{"formula": "Sr2PdGe3", "sg": "#69", "xc": "r2SCAN meta-GGA", "shear modulus [GPa]": 38, "Young's modulus [GPa]": 94}
{"formula": "CsAg2BiS3", "sg": "#14", "xc": "r2SCAN meta-GGA", "shear modulus [GPa]": 9, "Young's modulus [GPa]": 25}
{"formula": "Hf4ZrN4", "sg": "I4/m", "xc": "r2SCAN+rVV10", "shear modulus [GPa]": 131, "Young's modulus [GPa]": 332}
{"formula": "SnSbTe3", "sg": "P21/m", "xc": "r2SCAN+rVV10", "shear modulus [GPa]": 11, "Young's modulus [GPa]": 30}
{"formula": "Si3As4", "sg": "P-43m", "xc": "r2SCAN meta-GGA", "shear modulus [GPa]": 46, "Young's modulus [GPa]": 113}
{"formula": "ZnSnAsP", "sg": "#9", "xc": "r2SCAN+rVV10", "shear modulus [GPa]": 39, "Young's modulus [GPa]": 100}
{"formula": "Pt3Bi2S2", "sg": "I213", "xc": "r2SCAN meta-GGA", "shear modulus [GPa]": 13, "Young's modulus [GPa]": 36}
{"formula": "In24IrAs7Se48", "sg": "#1", "xc": "r2SCAN+rVV10", "shear modulus [GPa]": 9, "Young's modulus [GPa]": 25}
{"formula": "CePdSn", "sg": "#189", "xc": "r2SCAN meta-GGA", "shear modulus [GPa]": 42, "Young's modulus [GPa]": 110}
{"formula": "Sr2GaSe4", "sg": "#14", "xc": "r2SCAN+rVV10", "shear modulus [GPa]": 19, "Young's modulus [GPa]": 49}
{"formula": "Tm2Te5O13", "sg": "#2", "xc": "r2SCAN+rVV10", "shear modulus [GPa]": 35, "Young's modulus [GPa]": 86}
{"formula": "ScPdZn2", "sg": "#225", "xc": "r2SCAN meta-GGA", "shear modulus [GPa]": 35.5, "Young's modulus [GPa]": 96.9}
{"formula": "L10 CrPt", "sg": "P4/mmm", "xc": "r2SCAN meta-GGA", "shear modulus [GPa]": 130, "Young's modulus [GPa]": 319}
{"formula": "CdAs4", "sg": "#14", "xc": "r2SCAN+rVV10", "shear modulus [GPa]": 22, "Young's modulus [GPa]": 58}
{"formula": "Hf10In3Sb3", "sg": "P-62m", "xc": "r2SCAN meta-GGA", "shear modulus [GPa]": 47, "Young's modulus [GPa]": 125}
{"formula": "CuSn12Si16As3", "sg": "#1", "xc": "r2SCAN meta-GGA", "shear modulus [GPa]": 41, "Young's modulus [GPa]": 103}